DFT results

gas-phase dissociative electron attachment e⁻ + MoOCl(NEt2) → MoCl(NEt2) + O⁻
functional: r2SCAN-D4//ωB97X-D3(BJ)
remark: not checked against measurements; a ground state's spin is unsure
thermochemical threshold energy at 0 K: 5.15 eV

gas-phase dissociative electron attachment e⁻ + AlMe2(OCH2CF3) → AlMe(OCH2CF3)⁻ + CH3
functional: r2SCAN-D4//ωB97X-D3(BJ)
remark: not checked against measurements
thermochemical threshold energy at 0 K: 1.99 eV

the gas-phase dissociative electron attachment e⁻ + Ge(SiH3)2 → Ge(SiH3) + SiH3⁻
functional: CCSD(T)//ωB97X-D3(BJ)
remark: not checked against measurements
thermochemical threshold energy at 0 K: 1.10 eV

gas-phase dissociative ionization e⁻ + Me2NNH2 → (CH3)2NNH⁺ + H + 2 e⁻, parent molecule: 1,1-dimethylhydrazine
functional: PBE0-D3(BJ)//ωB97X-D3(BJ)
thermochemical threshold energy at 0 K: 9.83 eV

gas-phase dissociative electron attachment e⁻ + ZrMeCl3 → ZrMeCl2⁻ + Cl
functional: B2GP-PLYP-D3(BJ)//ωB97X-D3(BJ)
remark: not checked against measurements; a ground state's spin is unsure
thermochemical threshold energy at 0 K: 4.10 eV

gas-phase dissociative ionization e⁻ + GaMe(tBu) → GaMe + tBu⁺ + 2 e⁻
functional: ωB97M-V//ωB97X-D3(BJ)
remark: not checked against measurements
thermochemical threshold energy at 0 K: 7.51 eV

gas-phase DEA channel Ni(CO)3(PF3) + e⁻ → Ni(CO)2(PF3)⁻ + CO
functional: B2GP-PLYP-D3(BJ)//ωB97X-D3(BJ)
remark: not checked against measurements
thermochemical threshold energy at 0 K: 0.46 eV

gas-phase dissociative ionization e⁻ + As(SiMe3)Cl2 → As(SiMe3)Cl + Cl⁺ + 2 e⁻
functional: B2GP-PLYP-D3(BJ)//ωB97X-D3(BJ)
remark: not checked against measurements
thermochemical threshold energy at 0 K: 16.09 eV

gas-phase EI fragmentation pathway Ta(SH)2 + e⁻ → [Ta(SH)]⁺ + SH + 2e⁻
functional: B2GP-PLYP-D3(BJ)//ωB97X-D3(BJ)
remark: not checked against measurements; a ground state's spin is unsure; spin-contaminated
thermochemical threshold energy at 0 K: 11.15 eV

gas-phase dissociative ionization e⁻ + SeHPh → SeH⁺ + Ph + 2 e⁻
functional: ωB97M-V//ωB97X-D3(BJ)
remark: not checked against measurements
thermochemical threshold energy at 0 K: 12.91 eV

F⁻ loss from gaseous ZrF4(thf) upon electron attachment to leave ZrF3(thf), thf: tetrahydrofuran
functional: B2GP-PLYP-D3(BJ)//ωB97X-D3(BJ)
remark: not checked against measurements
thermochemical threshold energy at 0 K: 3.42 eV

gas-phase dissociative ionization e⁻ + Rh(acac) → Rh⁺ + acac + 2 e⁻, acac: acetylacetonato
functional: ωB97M-V//ωB97X-D3(BJ)
remark: not checked against measurements; a ground state's spin is unsure; spin-contaminated; an atom's spin-orbit lowering may be too small
thermochemical threshold energy at 0 K: 10.57 eV

the gas-phase dissociative electron attachment e⁻ + HfBr(NMe2)2 → Hf(NMe2)2 + Br⁻
functional: B2GP-PLYP-D3(BJ)//ωB97X-D3(BJ)
remark: not checked against measurements
thermochemical threshold energy at 0 K: 1.35 eV

reaction TeHF(g) + e⁻ → TeF⁺(g) + H⁻(g) + e⁻
functional: CCSD(T)//ωB97X-D3(BJ)
remark: not checked against measurements
thermochemical threshold energy at 0 K: 11.03 eV

the gas-phase dissociative electron attachment e⁻ + B(CH2SiMe3)Cl2 → B(CH2SiMe3)Cl⁻ + Cl
functional: r2SCAN-D4//ωB97X-D3(BJ)
remark: not checked against measurements
thermochemical threshold energy at 0 K: 4.66 eV

gas-phase ion-pair formation e⁻ + SiEt4 → SiEt3⁺ + C2H5⁻ + e⁻
functional: B2GP-PLYP-D3(BJ)//ωB97X-D3(BJ)
remark: not checked against measurements
thermochemical threshold energy at 0 K: 9.98 eV

gas-phase dissociative ionization e⁻ + In(allyl)Me → InMe⁺ + allyl + 2 e⁻
functional: CCSD(T)//ωB97X-D3(BJ)
remark: not checked against measurements
thermochemical threshold energy at 0 K: 7.93 eV

gas-phase dissociative ionization e⁻ + TaO(OMe)2 → TaO(OMe)⁺ + OCH3 + 2 e⁻
functional: PBE0-D3(BJ)//ωB97X-D3(BJ)
remark: not checked against measurements
thermochemical threshold energy at 0 K: 12.10 eV

gas-phase dissociative attachment (e + W(PF3)3 → PF3⁻ + W(PF3)2)
functional: r2SCAN-D4//ωB97X-D3(BJ)
remark: not checked against measurements
thermochemical threshold energy at 0 K: 3.17 eV

gas-phase ion-pair formation e⁻ + Zr(CH2Ph)Cl3 → Zr(CH2Ph)Cl2⁺ (rearranged) + Cl⁻ + e⁻
functional: r2SCAN-D4//ωB97X-D3(BJ)
remark: not checked against measurements
thermochemical threshold energy at 0 K: 7.17 eV

gas-phase ion-pair formation e⁻ + InH(OiPr) → InH⁻ + OiPr⁺ (rearranged) + e⁻
functional: CCSD(T)//ωB97X-D3(BJ)
remark: not checked against measurements
thermochemical threshold energy at 0 K: 7.31 eV

reaction SnCl2(NH2)2(g) + e⁻ → SnCl(NH2)2⁻(g) + Cl(g)
functional: r2SCAN-D4//ωB97X-D3(BJ)
remark: not checked against measurements
thermochemical threshold energy at 0 K: 1.05 eV

gas-phase reaction e + MgO → Mg⁺ + O + 2e
functional: CCSD(T)//ωB97X-D3(BJ)
remark: not checked against measurements
thermochemical threshold energy at 0 K: 9.82 eV

the gas-phase dissociative electron attachment e⁻ + Al(SiH3)2 → Al(SiH3)⁻ + SiH3
functional: CCSD(T)//ωB97X-D3(BJ)
remark: not checked against measurements
thermochemical threshold energy at 0 K: 0.92 eV